crystal, system, functional, remark, result
the reaction CH3CH2I* → CH2CH2I* + H* on Ru(0001) precovered with 5.9 Cl per nm², 1.02 nm² cell, harmonic transition-state theory on rev-vdW-DF2, "this method missed its lab check on clean surfaces' barriers; the barrier may be too high, as the path starts above the reactants' lowest state; any barrier to entering the layer is left out", "log₁₀ of the reaction probability per gas-surface collision at 300 °C, without blocking by the layer -3.5"
RhCl(CO)2* → RhCl(CO)* + CO* on Rh(111) precovered with 15.9 Zn atoms/nm², slab cell with a surface area of 1.01 nm², harmonic transition-state theory on rev-vdW-DF2, "this method missed its lab check on clean surfaces' barriers; may be too fast, as any rise to the separated fragments isn't counted", log10 of the probability of reaction per surface impingement from the gas at 300 °C 0.0
the reaction SiHCl3* → SiCl3* + H* on Co/Si-terminated CoSi(100) precovered with 20.5 Co per nm², 1.17 nm² cell, harmonic transition-state theory on optB88-vdW//rev-vdW-DF2, "the same calculation in rev-vdW-DF2 missed its lab check on clean surfaces' barriers; the path may rise further; only an estimate, as no saddle converged; may be too fast, as any rise to the separated fragments isn't counted; further bonds break past the saddle", log10 of the probability of reaction per surface impingement from the gas at 300 °C -1.8
MoOCl4* → MoCl4* + O* on Mo(321) already carrying 7.2 × 10¹⁴ Cl adatoms/cm², slab cell with a surface area of 1.11 nm², harmonic transition-state theory on RPBE//rev-vdW-DF2, "the layer rearranges into a higher form than its reference, and a lower one may exist; any barrier to entering the layer is left out; further bonds break past the saddle", "log₁₀ of the reaction probability per gas-surface collision at 300 °C, without blocking by the layer -15.0"
the reaction Ir(hfac)(CO)2* → Ir(CF3C(O)CC(CF3)O)(CO)2* + H* on Ir(211) precovered with 4.4 Al per nm², "1.82 nm² cell, hfac: hexafluoroacetylacetonate", harmonic transition-state theory on r²SCAN+rVV10//rev-vdW-DF2, "the same calculation in rev-vdW-DF2 missed its lab check on clean surfaces' barriers; the barrier may be too high, as the path starts above the reactants' lowest state; may be too fast, as any rise to the separated fragments isn't counted", log10 of the probability of reaction per surface impingement from the gas at 300 °C 0.0
the reaction Ni(tmeda)Cl2* → NiCl2* + tmeda* on Ni/Si-terminated NiSi(111) precovered with 2.6 H per nm², "1.54 nm² cell, tmeda: tetramethylethylenediamine", harmonic transition-state theory on optB88-vdW//rev-vdW-DF2, "the same calculation in rev-vdW-DF2 missed its lab check on clean surfaces' barriers; the path may rise further; any barrier to entering the layer is left out; only an estimate, as no saddle converged; may be too fast, as any rise to the separated fragments isn't counted", "log₁₀ of the reaction probability per gas-surface collision at 300 °C, without blocking by the layer 0.0"
reaction Rh(CH2CHCH2)(CO)2* → Rh(CO)2* + CH2CHCH2* on Si-terminated MnP-type RhSi(011) (axes b < a < c) precovered with 7.6 CH3 per nm², slab cell with a surface area of 1.58 nm², harmonic transition-state theory on rev-vdW-DF2, "this method missed its lab check on clean surfaces' barriers; the saddle has no imaginary mode on a rigid slab; the layer rearranges into a higher form than its reference, and a lower one may exist; the search may have missed a lower arrangement of the layer; may be too fast, as any rise to the separated fragments isn't counted", "log₁₀ of the reaction probability per gas-surface collision at 300 °C, without blocking by the layer -3.8"
surface reaction C2H2(a) → 2 CH(a) on Si-terminated Mo3Si (110) precovered with 11.8 N per square nanometre, slab cell with a surface area of 1.35 nm², harmonic transition-state theory on rev-vdW-DF2, this method missed its lab check on clean surfaces' barriers; the layer has a lower arrangement that the search missed; the surface itself rearranges; the layer rearranges into a lower form than its reference; may include a further rebuilding of the surface; any barrier to entering the layer is left out, "log₁₀ of the reaction probability per gas-surface collision at 300 °C, without blocking by the layer 0.0"
the reaction Ni(CO)4* → Ni(CO)3* + CO* on Ni-terminated δ-Ni2Si(100) (axes b < a < c) precovered with 5.7 CH3 per nm², 1.05 nm² cell, harmonic transition-state theory on r²SCAN+rVV10//rev-vdW-DF2, "the same calculation in rev-vdW-DF2 missed its lab check on clean surfaces' barriers; the layer rearranges into a higher form than its reference, and a lower one may exist; the saddle is mainly another motion than the bond's breaking; may be too fast, as any rise to the separated fragments isn't counted", "log₁₀ of the reaction probability per gas-surface collision at 300 °C, without blocking by the layer 0.0"
reaction Co(acac)3* → Co(CH3C(O)CHC(CH2)O)(acac)2* + H* on Si-terminated CoSi2(111) precovered with 4.0 I per nm², "1.49 nm² cell, acac: acetylacetonate", harmonic transition-state theory on RPBE//rev-vdW-DF2, "may be too fast, as any rise to the separated fragments isn't counted", "log₁₀ of the reaction probability per gas-surface collision at 300 °C, without blocking by the layer -27.6"
the reaction Ti(N(CH3)2)4* → Ti(N(CH3)2)3* + N(CH3)2* on Si-terminated C54-TiSi2(111) precovered with 5.5 I per nm², 1.82 nm² cell, harmonic transition-state theory on rev-vdW-DF2, "this method missed its lab check on clean surfaces' barriers; the barrier may be too high, as the path starts above the reactants' lowest state; the layer rearranges into a higher form than its reference, and a lower one may exist; any barrier to entering the layer is left out; may be too fast, as any rise to the separated fragments isn't counted", "log₁₀ of the reaction probability per gas-surface collision at 300 °C, without blocking by the layer -6.8"
reaction SiH2Cl2* → SiHCl2* + H* on Si-terminated PtSi(011) (axes b < a < c) precovered with 5.1 F per nm², slab cell with a surface area of 1.58 nm², harmonic transition-state theory on RPBE//rev-vdW-DF2, any barrier to entering the layer is left out, "log₁₀ of the reaction probability per gas-surface collision at 300 °C, without blocking by the layer -14.6"
reaction Ni(tmeda)Cl2* → NiCl2* + tmeda* on Al/Ni-terminated NiAl(110) precovered with 5.5 C2H5 per nm², "1.64 nm² cell, tmeda: tetramethylethylenediamine", harmonic transition-state theory on optB88-vdW//rev-vdW-DF2, "the same calculation in rev-vdW-DF2 missed its lab check on clean surfaces' barriers; the layer has a lower arrangement that the search missed; the search may have missed a lower arrangement of the layer; any barrier to entering the layer is left out; DFT didn't follow the whole path; may be too fast, as any rise to the separated fragments isn't counted", "log₁₀ of the reaction probability per gas-surface collision at 300 °C, without blocking by the layer -0.1"
reaction Sc(acac)3* → Sc(acac)2* + acac* on Al/Sc-terminated Al3Sc(111) precovered with 10.3 Sc per nm², "2.03 nm² cell, acac: acetylacetonate", harmonic transition-state theory on r²SCAN+rVV10//rev-vdW-DF2, "the same calculation in rev-vdW-DF2 missed its lab check on clean surfaces' barriers; the saddle has no imaginary mode on a rigid slab; may be too fast, as any rise to the separated fragments isn't counted", log10 of the probability of reaction per surface impingement from the gas at 300 °C 0.0
the reaction WOF4* → WF4* + O* on Si-terminated tetragonal WSi2(112) precovered with 3.2 N(CH3)2 per nm², 1.24 nm² cell, harmonic transition-state theory on RPBE//rev-vdW-DF2, "the barrier may be too high, as the path starts above the reactants' lowest state; the surface itself rearranges; a lower path, on which other bonds change too, may exist; any barrier to entering the layer is left out; only an estimate, as no saddle converged; may be too fast, as any rise to the separated fragments isn't counted; further bonds break past the saddle", "log₁₀ of the reaction probability per gas-surface collision at 300 °C, without blocking by the layer -23.6"